1. ordered Hf<sub>0.25</sub>Ti<sub>0.75</sub>O<sub>2</sub> [#65], -0.5% (001) biaxial strain: GGA-PBEsol (remark: without LO-TO splitting) top optical phonon 808 cm-1
2. FePt<sub>2</sub>Ni [#123], applied [100]–[001] shear of +1.5%: GGA-PBE density of states within about 0.2 eV of the Fermi level 0.811 states/eV per atom, mean Fermi velocity 3.593 10⁵ m/s, spin polarisation near the Fermi level -54.46 %, largest spin moment on one atom 3.144 μB, energy relative to the unstrained cell 1.019 meV/atom, shear stress 1.629 GPa
3. Ba<sub>2</sub>CaAs<sub>2</sub> [#36], +1.2% (001) biaxial strain: GGA-PBEsol volume 35.0 Å³/atom
4. MnS<sub>2</sub> [#58]: LDA (remark: not the ground state) largest spin moment on one atom 0.789 μB; vs measured: MnS2 (pyrite, Pa-3): ordered moment 5 μB (for Mn)
5. ordered Sn<sub>0.75</sub>Ge<sub>0.25</sub>O<sub>2</sub> [#65]: GGA-PBEsol hole mass (harmonic mean over directions) 1.419 m_e
6. ordered Hf<sub>0.75</sub>Ti<sub>0.25</sub>N [#221], uniaxial strain ε = +1.5% along [111]: GGA-PBE density of states within about 0.2 eV of the Fermi level 0.398 states/eV per atom, energy relative to the unstrained cell 2.234 meV/atom, uniaxial stress, positive in tension 4.818 GPa
7. Ti<sub>3</sub>Ta<sub>3</sub>Al<sub>2</sub>C<sub>4</sub> [#156], -1% (10-10) biaxial strain: MACE-MPA-0 (machine-learned potential) energy relative to the unstrained cell 3.467 meV/atom, mean in-plane stress, positive in tension -4.438 GPa
8. TaWMo<sub>2</sub>S<sub>8</sub> [#25], uniaxial strain ε = +3.6% along [100]: PBE+D3(BJ) lattice constant a 3.306 Å, lattice constant b 11.93 Å, lattice constant c 5.484 Å, density 6.244 g/cm³, mean distance to the nearest neighbour 2.407 Å, shortest distance from S to its first shell of neighbours 2.397 Å
9. Ba<sub>2</sub>ZrTiO<sub>6</sub> [#123], +2% (100) biaxial strain: GGA-PBE volume 14.5 Å³/atom
10. SnGeSi<sub>2</sub>O<sub>8</sub> [#5], ε<sub>biax</sub> = +2.4% in the (100) plane, all other strains zero: GGA-PBE mean electron mass 0.66 m_e
11. Si3Ge3N8 [R3], +4.5% uniaxial strain along [0001], other dimensions held: PBE+D3(BJ) (remark: doubtful) hole mass (harmonic mean over directions) 1.377 m_e
12. Fe<sub>2</sub>Co<sub>3</sub>Ni<sub>3</sub> [#47], ε<sub>biax</sub> = +4.5% in the (001) plane, all other strains zero: MEAM (force field) energy relative to the unstrained cell 56.19 meV/atom, mean in-plane stress, positive in tension 15.82 GPa
13. Mg3ZnO4 [Cmmm], -2.4% uniaxial strain along [010]: HSE06@PBE calculated smallest direct gap 5.085 eV
14. KCuH<sub>2</sub>O<sub>2</sub> [#5], at p = 5 GPa: PBE+D3(BJ) mean electron mass 0.77 m_e
15. ordered Sn<sub>0.5</sub>Ge<sub>0.5</sub>Te [#12]: GGA-PBE volume 30.2 Å³/atom
16. KInP<sub>2</sub>O<sub>7</sub> [#5]: GGA-PBEsol (remark: doubtful) hole mass (harmonic mean over directions) 4.896 m_e
17. brownmillerite-type Sr<sub>2</sub>Fe<sub>2</sub>O<sub>5</sub> [#46], magnetic ordering: ferromagnetic: GGA-PBEsol net moment 0.88 μB/atom
18. LiHgB<sub>2</sub>C<sub>2</sub> [#164]: MACE-MPA-0 (machine-learned potential) (remark: doubtful: it relaxed to a cell whose proportions differ from the given one's by over 8%) energy of formation 0.01 eV/atom
19. ordered Ga<sub>0.75</sub>Al<sub>0.25</sub>N [#12]: GGA-PBE mean distance from the Ga site to its 6 nearest neighbours 2.125 Å
20. Ca<sub>3</sub>AsSb [#25]: B3LYP calculated band gap 1.76 eV
21. SnSeTe [P63mc]: r²SCAN (remark: doubtful: it includes the strain energy of another functional's geometry) energy of formation -0.05 eV/atom
22. L12 Fe<sub>3</sub>Ga, uniaxial strain ε = -0.8% along [001]: GGA-PBE net moment 1.75 μB/atom
23. Hf<sub>4</sub>Zr<sub>3</sub>Mn [#25], applied [001]–[010] shear of +1.12%: GGA-PBE mean distance to the nearest neighbour 3.015 Å, shortest distance from Hf to its first shell of neighbours 2.930 Å, longest distance from Hf to its first shell of neighbours 3.240 Å
24. YZn [#166]: LDA density of states within about 0.2 eV of the Fermi level 1.220 states/eV per atom, mean Fermi velocity 3.320 10⁵ m/s, energy relative to the CsCl type structure 257.8 meV/atom, shear modulus (Hill average) 19.98 GPa, Young's modulus (Hill average) 53.12 GPa, Poisson's ratio (Hill average) 0.330